* Tl2HgPaI6 (space group R3): r²SCAN+rVV10 avg. Bader charge (Tl) 0.61 e, avg. Bader charge (Hg) -0.01 e, avg. Bader charge (Pa) 2.09 e, avg. Bader charge (I) -0.55 e
* Ba$_2$IrAuZn$_6$ intermetallic (space group Fm$\bar{3}$m): r²SCAN real part of the dielectric function at 633 nm 13, imaginary dielectric function ε$_2$(633 nm) 12
* gadolinium iridium silicide (GdIrSi) (space group Pnma): r²SCAN theoretical E$_{gap}$ 0.00 eV
* C$_6$H$_7$BrN$_2$O$_2$ (space group Fdd2): r²SCAN+rVV10 theoretical E$_{gap}$ 2.26 eV
* Pb$_2$PoI$_2$ (space group R$\bar{3}$m): r²SCAN+rVV10 energy above the convex hull 17 meV atom⁻¹, E$_{coh}$ per atom 2.87 eV/atom, ρ$_{calc}$ 7.27 g/cm³, spin-orbit-corrected formation energy per atom -0.447 eV/atom
* LiPbCrO4 (space group Imma): r²SCAN+U avg. Bader charge (Li) 0.91 e, avg. Bader charge (Pb) 2.05 e, avg. Bader charge (Cr) 1.87 e, avg. Bader charge (O) -1.21 e
* CaTaAsO6 (space group P-31c): r²SCAN heat of formation -2.54 eV/atom
* Ni2PdZn3 (space group P4/mmm): r²SCAN Ni-3d N(E$_F$) per eV per Ni atom 0.44, Pd-4d N(E$_F$) per eV per Pd atom 0.11, Zn-3d N(E$_F$) per eV per Zn atom 0.008
* ordered K$_{0.5}$Li$_{0.5}$I$_{0.5}$Cl$_{0.5}$ (space group P3m1): r²SCAN+rVV10 electron effective mass m* 0.40 m_e
* europium magnesium arsenide (EuMg$_5$As$_4$) (space group P$\bar{3}$m1): r²SCAN heat of formation -0.95 eV/atom
* CaCuAl6 (space group P4/mmm): r²SCAN imaginary part of the dielectric constant due to interband transitions at 3 eV 25, imaginary part of the dielectric constant due to interband transitions at 5 eV 4.0
* Au$_4$ZnGa intermetallic (space group Cmc2$_1$): r²SCAN density of states at the Fermi energy 0.24 per eV per atom
* CsWBr6 (space group C2/c): r²SCAN+U+rVV10 shifted to the HSE06 gap theoretical excess of the optical onset over the energy gap 0.19 eV, direct absorption onset at α = 10 μm⁻¹ 1.75 eV, α$_{dir}$(589 nm) 14 per μm, maximum theoretical PV efficiency for a 0.5-micrometer-thick absorber (direct absorption only) 28.9 %
* ScCo$_4$Zn$_8$ intermetallic (space group I4/mmm): r²SCAN σ$_{abs}$/V for a small spherical nanoparticle in water at λ = 400–700 nm 15 μm²/μm³, σ$_{abs}$/V for a small spherical nanoparticle in water at λ = 700–1350 nm 5.7 μm²/μm³
* Cr$_3$Ir$_5$ intermetallic (space group I4/mmm): r²SCAN heat of formation -0.25 eV/atom
* LaAcIn2Se4 (space group P2/m): r²SCAN+rVV10 energy above the convex hull 129 meV atom⁻¹, E$_{coh}$ per atom 4.54 eV/atom, ρ$_{calc}$ 5.84 g/cm³, spin-orbit-corrected formation energy per atom -1.517 eV/atom